Calculated properties

Task: estimate the r2SCAN-D4//ωB97X-D3(BJ) result for the dissociative (e,2e) reaction of gas-phase BH(NH2) leading to neutral B(NH2) and the H⁺ ion (remark: not checked against measurements).
Answer: thermochemical threshold energy at 0 K 16.89 eV

Q: What does CCSD(T)//ωB97X-D3(BJ) give for the gas-phase dissociative electron attachment e⁻ + TiCl3(OH) → TiCl2(OH) + Cl⁻ (remark: not checked against measurements; some of this molecule's thresholds have a large triples correction)?
A: The thermochemical threshold energy at 0 K is 0.47 eV.

Task: estimate the B2GP-PLYP-D3(BJ)//ωB97X-D3(BJ) result for the gas-phase dissociative ionization e⁻ + NHMe → CH3⁺ + NH + 2 e⁻ (parent molecule: methylaminyl radical) (remark: not checked against measurements).
Answer: thermochemical threshold energy at 0 K 13.00 eV

Q: What does r2SCAN-D4//ωB97X-D3(BJ) give for dissociative ionization of gas-phase PH2Br by electron impact to give PH2⁺ + Br + 2e⁻ (remark: not checked against measurements)?
A: The thermochemical threshold energy at 0 K is 12.85 eV.

Q: What does PBE0-D3(BJ)//ωB97X-D3(BJ) give for gas-phase dissociative attachment (e + P(NCO)3 → NCO + P(NCO)2⁻) (remark: not checked against measurements)?
A: The thermochemical threshold energy at 0 K is 1.95 eV.

Task: estimate the PBE0-D3(BJ)//ωB97X-D3(BJ) result for the gas-phase dissociative electron attachment e⁻ + TaCl4(NH2) → TaCl4⁻ + NH2 (remark: not checked against measurements; a ground state's spin is unsure).
Answer: thermochemical threshold energy at 0 K 1.79 eV

Q: What does B2GP-PLYP-D3(BJ)//ωB97X-D3(BJ) give for the gas-phase dissociative electron attachment e⁻ + InH(NEtMe) → In(NEtMe) + H⁻ (remark: not checked against measurements)?
A: The thermochemical threshold energy at 0 K is 0.40 eV.

Task: estimate the r2SCAN-D4//ωB97X-D3(BJ) result for the gas-phase dissociative ionization e⁻ + SiMe(OH) → SiMe⁺ + OH + 2 e⁻ (remark: not checked against measurements).
Answer: thermochemical threshold energy at 0 K 12.26 eV

Task: estimate the B2GP-PLYP-D3(BJ)//ωB97X-D3(BJ) result for dissociative electron ionisation of an isolated RuH molecule into Ru⁺, neutral H and 2 outgoing electrons (remark: not checked against measurements; includes a large, rough spin-orbit shift; an atom's spin-orbit lowering may be too small).
Answer: thermochemical threshold energy at 0 K 9.68 eV

Task: estimate the ωB97M-V//ωB97X-D3(BJ) result for the gas-phase dissociative ionization e⁻ + Rh(acac)(C2H4) → Rh(acac) + C2H4⁺ + 2 e⁻ (acac: acetylacetonato) (remark: not checked against measurements; a ground state's spin is unsure; spin-contaminated).
Answer: thermochemical threshold energy at 0 K 11.97 eV

Q: What does B2GP-PLYP-D3(BJ)//ωB97X-D3(BJ) give for the gas-phase ion-pair formation e⁻ + GeCl2(NHMe2) → GeCl2⁻ + HNMe2⁺ + e⁻ (remark: not checked against measurements)?
A: The thermochemical threshold energy at 0 K is 7.96 eV.

Q: What does ωB97M-V//ωB97X-D3(BJ) give for the gas-phase dissociative electron attachment e⁻ + IrMeCl → IrCl⁻ + CH3 (remark: not checked against measurements; a ground state's spin is unsure)?
A: The thermochemical threshold energy at 0 K is 0.84 eV.

Task: estimate the PBE0-D3(BJ)//ωB97X-D3(BJ) result for the gas-phase dissociative electron attachment e⁻ + SiCl3(OiPr) → SiCl2(OiPr)⁻ + Cl (remark: not checked against measurements).
Answer: thermochemical threshold energy at 0 K 2.27 eV

Q: What does r2SCAN-D4//ωB97X-D3(BJ) give for the dissociative (e,2e) reaction of gas-phase SbHCl leading to neutral SbCl and the H⁺ ion (remark: not checked against measurements)?
A: The thermochemical threshold energy at 0 K is 16.09 eV.

Task: estimate the ωB97M-V//ωB97X-D3(BJ) result for the gas-phase electron-impact dissociative ionization P(OH) + e⁻ → P⁺ + OH + 2e⁻ (remark: not checked against measurements).
Answer: thermochemical threshold energy at 0 K 14.07 eV

Task: estimate the ωB97M-V//ωB97X-D3(BJ) result for I atom elimination from SiF2ClI upon gas-phase electron capture to leave the SiF2Cl⁻ anion (remark: not checked against measurements).
Answer: thermochemical threshold energy at 0 K 0.52 eV

Task: estimate the CCSD(T)//ωB97X-D3(BJ) result for the electron-attachment-induced cleavage of vapor-phase Si2HCl5 into neutral SiHCl2SiCl2 and the atomic chlorine anion (parent molecule: pentachlorodisilane) (remark: not checked against measurements).
Answer: thermochemical threshold energy at 0 K 1.07 eV

Q: What does B2GP-PLYP-D3(BJ)//ωB97X-D3(BJ) give for dissociative ionization of gas-phase SiH3F by electron impact to give SiH3⁺ + F + 2e⁻ (remark: not checked against measurements)?
A: The thermochemical threshold energy at 0 K is 14.41 eV.

Task: estimate the PBE0-D3(BJ)//ωB97X-D3(BJ) result for the gas-phase dissociative ionization e⁻ + TaF2Cl3 → TaFCl3 + F⁺ + 2 e⁻ (remark: not checked against measurements).
Answer: thermochemical threshold energy at 0 K 22.88 eV

Task: estimate the B2GP-PLYP-D3(BJ)//ωB97X-D3(BJ) result for the gas-phase dissociative ionization e⁻ + MoO2Cl(NEt2) → MoO2Cl⁺ + NEt2 + 2 e⁻ (remark: not checked against measurements).
Answer: thermochemical threshold energy at 0 K 13.01 eV

Task: estimate the r2SCAN-D4//ωB97X-D3(BJ) result for the gas-phase dissociative electron attachment e⁻ + RhCp(CO) → Rh(CO) + Cp⁻ (remark: not checked against measurements; a ground state's spin is unsure).
Answer: thermochemical threshold energy at 0 K 1.34 eV

Task: estimate the ωB97M-V//ωB97X-D3(BJ) result for the gas-phase ion-pair formation e⁻ + MoF5(SMe) → MoF4(SMe)⁺ + F⁻ + e⁻ (remark: not checked against measurements).
Answer: thermochemical threshold energy at 0 K 8.96 eV

Task: estimate the B2GP-PLYP-D3(BJ)//ωB97X-D3(BJ) result for the gas-phase dissociative ionization e⁻ + S(NH2)2 → H2NS⁺ + NH2 + 2 e⁻ (remark: not checked against measurements).
Answer: thermochemical threshold energy at 0 K 11.15 eV

Q: What does ωB97M-V//ωB97X-D3(BJ) give for the dissociative (e,2e) reaction of gas-phase PCl2(NCO) leading to neutral PCl(NCO) and the Cl⁺ ion (remark: not checked against measurements)?
A: The thermochemical threshold energy at 0 K is 16.31 eV.

Task: estimate the r2SCAN-D4//ωB97X-D3(BJ) result for the gas-phase dissociative electron attachment e⁻ + BCl2(NSi2H6) → BCl2 + NSi2H6⁻ (remark: not checked against measurements).
Answer: thermochemical threshold energy at 0 K 2.56 eV

Q: What does ωB97M-V//ωB97X-D3(BJ) give for the gas-phase dissociative ionization e⁻ + Ru(C6H6)2 → Ru(C6H6)⁺ + C6H6 + 2 e⁻ (remark: not checked against measurements)?
A: The thermochemical threshold energy at 0 K is 8.01 eV.

Task: estimate the r2SCAN-D4//ωB97X-D3(BJ) result for the BH⁻ + PH3⁺ ion-pair channel of gas-phase BH(PH3) under electron impact (remark: not checked against measurements).
Answer: thermochemical threshold energy at 0 K 10.76 eV

Task: estimate the CCSD(T)//ωB97X-D3(BJ) result for the gas-phase dissociative ionization e⁻ + SiClI2 → SiClI⁺ + I + 2 e⁻ (remark: not checked against measurements).
Answer: thermochemical threshold energy at 0 K 10.48 eV

Task: estimate the PBE0-D3(BJ)//ωB97X-D3(BJ) result for the gas-phase dissociative electron attachment e⁻ + BMe2(NCO) → BMe2⁻ + NCO (remark: not checked against measurements).
Answer: thermochemical threshold energy at 0 K 5.90 eV

Task: estimate the CCSD(T)//ωB97X-D3(BJ) result for the gas-phase dissociative ionization e⁻ + BMe2(OAc) → BMe(OAc)⁺ + CH3 + 2 e⁻ (remark: not checked against measurements).
Answer: thermochemical threshold energy at 0 K 10.05 eV

Task: estimate the r2SCAN-D4//ωB97X-D3(BJ) result for the dissociative (e,2e) reaction of gas-phase TaH2Cl leading to neutral TaHCl and the H⁺ ion (remark: not checked against measurements; a ground state's spin is unsure).
Answer: thermochemical threshold energy at 0 K 16.80 eV

Q: What does B2GP-PLYP-D3(BJ)//ωB97X-D3(BJ) give for the gas-phase dissociative ionization e⁻ + Hacac → CH3C(CH)OH + CH3CO⁺ + 2 e⁻ (parent molecule: acetylacetone (enol)) (remark: this method's mean absolute error is over its lab check's limit)?
A: The thermochemical threshold energy at 0 K is 11.61 eV.